First-principles data

| Compound | Space group | System | Method | Result |
|---|---|---|---|---|
| ordered Mg0.5Zn0.5O | R-3m, No. 166 | applied [0001]–[11-20] shear of +3.6% | PBEsol on HSE06 bands + SOC | directionally averaged electron mobility at 300 K 211.5 cm²/Vs |
| GaAlB2N4 | Amm2, No. 38 | - | PBEsol on HSE06 bands + SOC | directionally averaged electron mobility at 300 K 287.2 cm²/Vs; 300 K hole mobility μ_p, avg. over crystal directions 151.5 cm²/Vs |